Calculations on hexagonal MoSSe (P63mc) with PET-OMat-S (machine-learned potential) (remark: doubtful: it includes the strain energy of another functional's geometry) yield an energy of formation of -0.75 eV/atom.

Calculations on trigonal Pb2PH (P3m1) with PBE yield an energy of formation of 0.24 eV/atom.

Calculations on cubic Cu2Co (Fm-3m) with PBEsol yield an energy of formation of 0.74 eV/atom.

With LDA, we obtain for trigonal ordered Mg0.5Zn0.5O (P3m1) (ordering with P3m1 symmetry, 33% of pairs unlike) (remark: doubtful: it includes the strain energy of another functional's geometry) an energy of formation of -2.18 eV/atom.

Calculations on rhombohedral Ti4NbN5 (R-3m) with PBEsol yield an energy of formation of -1.78 eV/atom.

Calculations on Na4Mn4PAs3 (Pmm2) with PBE (remark: doubtful: it includes the strain energy of another functional's geometry) yield an energy of formation of -0.34 eV/atom.

Calculations on monoclinic Mn3Li3O4F4 (C2/m) with PBE+U yield an energy of formation of -2.56 eV/atom.

Calculations on In2GaAlAs4 (R3m) with PBE yield an energy of formation of -0.30 eV/atom.

Calculations on orthorhombic silica (Ima2) with PBE (remark: doubtful: it includes the strain energy of another functional's geometry) yield an energy of formation of -2.76 eV/atom. Experimentally, SiO2 (α-quartz) has a formation enthalpy of -910.7 kJ/mol (298 K, assessed for consistency with phase equilibria).

With revPBE, we obtain for rh-indium oxide an energy of formation of -1.39 eV/atom. In the lab, it shows a formation enthalpy of -925.92 kJ/mol (α, 298 K).

With PBE, we obtain for tetragonal ordered Sn2.5Ge1.5C (I-4m2) an energy of formation of 0.54 eV/atom.

With r2SCAN, we obtain for monoclinic NbTiO4 (P21) (remark: doubtful: it includes the strain energy of another functional's geometry) an energy of formation of -3.02 eV/atom.